Calculated properties

compound	space group	case	method	remark	result
NaSbI$_{4}$	#13	-	r²SCAN+rVV10	-	calculated density 4.62 g/cm^3; E$_{compound}$ − E$_{competing}$ phases 1 meV atom⁻¹; cohesive energy 2.36 eV/atom
GaMoO$_{4}$	#109	-	r²SCAN+U	-	volume 10.6 A^3/atom
Tl2SnSb2Te6	P-31m	-	r²SCAN+rVV10	-	ΔH$_{f}$ -0.19 eV/atom
Bi$_{31}$MnO$_{32}$Se$_{16}$	#99	-	DFT (r2SCAN)	the magnetic order is undecided	net spin moment 0.05 μB per atom
Ga$_{2}$TeSe	#187	-	r²SCAN+rVV10	-	volume 27.3 A^3/atom
CsTlF4	Pbcm	-	DFT (r2SCAN)	-	ΔH$_{f}$ -2.41 eV/atom
La$_{2}$N(10-17)	#166	-	r²SCAN+rVV10	-	surface energy 0.84 J m⁻²
BeGeAsP	Cc	(110) surface	DFT (r2SCAN)	-	surface energy 1.06 J m⁻²
Sc$_{3}$BeSi$_{3}$	#44	-	DFT (r2SCAN)	-	net spin moment 0.00 μB per atom
Fe$_{5}$Pt$_{3}$	#65	-	DFT (r2SCAN)	-	net spin moment 2.06 μB per atom
AgCdBr$_{3}$	#4	-	r²SCAN+D4	-	net spin moment 0.00 μB per atom
BaPd$_{3}$Ga$_{2}$	#191	-	DFT (r2SCAN)	-	ΔH$_{f}$ -0.77 eV/atom
Tb$_{2}$HfAl$_{9}$(113)	#123	-	DFT (r2SCAN)	-	E$_{vac}$ − E$_{F}$ 4.14 eV
Nb3Te	Pm-3n	-	DFT (PBEsol)	-	bulk modulus 184 GPa
Ta$_{4}$W$_{5}$(310)	#139	-	DFT (r2SCAN)	-	E$_{vac}$ − E$_{F}$ 3.95 eV
Sc$_{8}$Ti$_{9}$WB$_{36}$(10-14)	#166	-	DFT (r2SCAN)	-	surface energy 3.43 J m⁻²
Li$_{2}$CdTiO$_{4}$	#121	-	DFT (r2SCAN)	-	shear elastic modulus 30 GPa; modulus of elasticity 79 GPa
VZnGa2	P4/mmm	(111) surface	r²SCAN+rVV10	-	E$_{vac}$ − E$_{F}$ 4.56 eV
ScPt$_{2}$Si(130)	#63	-	DFT (r2SCAN)	-	E$_{vac}$ − E$_{F}$ 4.38 eV
AgGa5Te8	P-42m	-	r²SCAN+rVV10	-	volume 30.8 A^3/atom
L12 Pd$_{3}$Sn(221)	#221	-	DFT (PBEsol)	-	E$_{vac}$ − E$_{F}$ 4.63 eV
Ge$_{3}$Si	#115	Cd interstitial	the study of a defect (r²SCAN, against HSE06's band edges)	-	mid-gap defect formation energy in the most favourable chemical-potential limit 3.68 eV; midgap interstitial formation energy E$_{form}$ relative to the elemental phase 3.68 eV
Sr$_{7}$CdSn$_{8}$F$_{48}$	#225	-	r²SCAN0	-	ΔH$_{f}$ -3.31 eV/atom
Ge$_{3}$N$_{4}$	#159	-	r²SCAN+rVV10	-	net spin moment 0.00 μB per atom
PtGe$_{3}$	#64	-	DFT (r2SCAN)	-	mean energy for a set of vacant lattice sites 0.17 eV
Hf$_{2}$Ti$_{3}$N$_{4}$	#164	-	revTPSS	-	net spin moment 0.00 μB per atom
ZnIn2SnAs4	I-42m	-	HSE06+D3	-	net spin moment 0.00 μB per atom
SrBi2O6	P-31m	-	hybrid DFT (HSE06)	-	calculated minimum direct band gap 2.91 eV
NbNi$_{2}$B$_{2}$	#139	-	DFT (r2SCAN)	-	shear elastic modulus 177 GPa; modulus of elasticity 440 GPa
MoNiB2	Pnma	(101) surface, no spin	DFT (r2SCAN)	-	E$_{vac}$ − E$_{F}$ 4.58 eV
Mg$_{2}$Cr$_{3}$SbS$_{8}$	#166	-	DFT (r2SCAN)	-	maximum magnetic moment on an individual atom 2.75 μ_B; saturation magnetic polarisation J$_{s}$ 0.00 T; lowest energy among non-FM spin configurations, referenced to FM -3 meV per magnetic atom
PbTi2SnO6	Amm2	neutral Pb vacancy, Pb-rich	DFT (r2SCAN)	-	defect formation energy 2.93 eV